Calculated properties

According to r2SCAN meta-GGA, an In atom (neighbours O at 2.15, 2.21, 2.25, 2.30 and 2.48 Å; H at 1.76 Å; nearest metal Zn at 2.91 Å; 1.76 Å from the defect) at an O vacancy holding two H (charge 0; as two H on metals; the missing O was bonded to 2 Ga and 1 Zn; nearest metals Ga at 1.7 Å, Ga at 1.9 Å, Zn at 3.4 Å, In at 3.9 Å and Ga at 4.1 Å) in reduced-density amorphous InGaZnO4 (ρ = 5.24 g cm⁻³) (remark: such values missed their lab check, which had only other elements; a learned potential made the glass; the sign means little, as η is near 1) has a quadrupole coupling constant C_Q of ¹¹⁵In of -299 MHz and an asymmetry parameter η of the electric field gradient tensor of 0.97.

According to LAK on r2SCAN geometries, an In atom (bonded to 6 O; 3.80 Å from the defect) at an O vacancy holding two H (charge +2; as one H on metal and a hydroxyl; the missing O was bonded to 2 In, 1 Ga and 1 Zn; nearest metals In at 2.0 Å, In at 2.2 Å, Ga at 2.2 Å, Zn at 2.9 Å and Ga at 3.4 Å) in amorphous In-Ga-Zn oxide (In:Ga:Zn = 3:1:2) (remark: such values missed their lab check, which had only other elements; a learned potential made the glass; the sign means little, as η is near 1) has a quadrupole coupling constant C_Q of ¹¹⁵In of 376 MHz.

At the HSE06 on r2SCAN geometries level, an In atom (bonded to 7 O; to 6 O without the defect; 2.79 Å from the defect) at interstitial H (charge -1; as a hydroxyl; nearest metals In at 2.4 Å, In at 2.5 Å, In at 2.6 Å, In at 2.8 Å and In at 3.1 Å) in In2O3 in the amorphous state (remark: such values missed their lab check, which had only other elements; a learned potential made the glass; the structure isn't a minimum in HSE06; metals trap two of the electrons, and in HSE06 such forms are almost never as stable as charge +1; includes a lasting rearrangement of the glass; the sign means little, as η is near 1) shows a quadrupole coupling constant C_Q of ¹¹⁵In of 105 MHz.

According to LAK on r2SCAN geometries, an In atom (neighbours O at 2.08, 2.13, 2.19, 2.26, 2.28 and 2.29 Å; nearest metal Ga at 3.00 Å; 3.1 Å from the defect) at interstitial H (charge +1; as a hydroxyl; nearest metals Ga at 2.3 Å, Ga at 2.3 Å, Zn at 2.7 Å, In at 2.8 Å and Zn at 3.0 Å) in amorphous mixed oxide of indium, gallium and zinc in the atomic proportions 2:1:2 (remark: such values missed their lab check, which had only other elements; a learned potential made the glass) has a quadrupole coupling constant C_Q of ¹¹⁵In of 177 MHz and an asymmetry parameter η of the electric field gradient tensor of 0.56.

According to HSE06 on r2SCAN geometries, an In atom (bonded to 5 O; 3.88 Å from the defect) at interstitial H (charge -1; as H on metal; nearest metals In at 1.7 Å, In at 2.2 Å, Zn at 2.3 Å, Zn at 3.4 Å and In at 3.5 Å) in amorphous mixed oxide of indium, gallium and zinc in the atomic proportions 10:1:1 (remark: such values missed their lab check, which had only other elements; a learned potential made the glass; usually not the lowest form at this charge; includes a lasting rearrangement of the glass; the sign means little, as η is near 1) has a quadrupole coupling constant C_Q of ¹¹⁵In of -84 MHz.

At the LAK on r2SCAN geometries level, an In atom (bonded to 5 O; 3.46 Å from the defect) at an O vacancy holding one H (charge +1; as H on metal; the missing O was bonded to 1 In, 1 Ga and 1 Zn; nearest metals Ga at 1.9 Å, Zn at 2.3 Å, In at 2.6 Å, Zn at 3.0 Å and In at 3.5 Å) in amorphous In-Ga-Zn oxide (In:Ga:Zn = 4:2:3) (remark: such values missed their lab check, which had only other elements; a learned potential made the glass) shows a quadrupole coupling constant C_Q of ¹¹⁵In of -150 MHz.

At the HSE06 on r2SCAN geometries level, an In atom (bonded to 5 O; 2.16 Å from the defect) at an O vacancy holding one H (charge -1; as H on metal; the missing O was bonded to 3 In; nearest metals In at 1.9 Å, In at 2.2 Å, In at 2.4 Å, In at 2.5 Å and Ga at 3.6 Å) in amorphous mixed oxide of indium, gallium and zinc in the atomic proportions 5:1:6 (remark: such values missed their lab check, which had only other elements; a learned potential made the glass; it may ionize in a larger cell; metals trap two of the electrons, and in HSE06 such forms are almost never as stable as charge +1; includes a lasting rearrangement of the glass) shows a quadrupole coupling constant C_Q of ¹¹⁵In of -215 MHz.

At the r2SCAN meta-GGA level, an In atom (bonded to 5 O; 2.93 Å from the defect) at an O vacancy (charge +2; the missing O was bonded to 2 In and 1 Ga; nearest metals Ga at 1.8 Å, In at 2.5 Å, In at 2.6 Å, In at 2.9 Å and In at 3.4 Å) in amorphous oxide of In and Ga in the atomic ratio 2:1 (remark: such values missed their lab check, which had only other elements; a learned potential made the glass; includes a lasting rearrangement of the glass) shows a quadrupole coupling constant C_Q of ¹¹⁵In of 200 MHz and an asymmetry parameter η of the electric field gradient tensor of 0.44.

According to LAK on r2SCAN geometries, an In atom (bonded to 6 O; 2.65 Å from the defect) at an O vacancy (charge +2; the missing O was bonded to 2 In and 2 Zn; nearest metals Zn at 2.2 Å, Zn at 2.4 Å, In at 2.5 Å, In at 2.7 Å and Ga at 2.9 Å) in amorphous mixed oxide of indium, gallium and zinc in the atomic proportions 2:1:1 (remark: such values missed their lab check, which had only other elements; a learned potential made the glass; includes a lasting rearrangement of the glass) has a quadrupole coupling constant C_Q of ¹¹⁵In of 323 MHz.

According to r2SCAN meta-GGA, an In atom (bonded to 6 O at 2.05 to 2.31 Å) in amorphous In-Ga-Zn oxide (In:Ga:Zn = 2:2:1) (defect-free, quenched sample 2) (remark: such values missed their lab check, which had only other elements; a learned potential made the glass) has a quadrupole coupling constant C_Q of ¹¹⁵In of 184 MHz and an asymmetry parameter η of the electric field gradient tensor of 0.78.

According to r2SCAN with semicore states, an In atom (bonded to 5 O at 2.06 to 2.21 Å) in amorphous oxide of In and Ga in the atomic ratio 3:1 (no defects, quench #1) (remark: such values missed their lab check, which had only other elements; a learned potential made the glass) has a quadrupole coupling constant C_Q of ¹¹⁵In of -240 MHz.